Simulation summary

P6/mmm TaB2(0001) on Cmce BaSiN2(010) was studied in r2SCAN+rVV10, where its minimum distance across the interface d_min equals 3.15 angstrom and its dipole potential step across the interface equals 4.27 eV.
Within r2SCAN+rVV10 with HSE06 band edges, hafnium triselenide (001) [P2_1/m] deposited on magnesium germanium nitride (010) [Pna2_1] is found to have a valence-band edge of the film above that of the substrate of 0.69 eV and a conduction-band edge of the film above that of the substrate of -2.65 eV.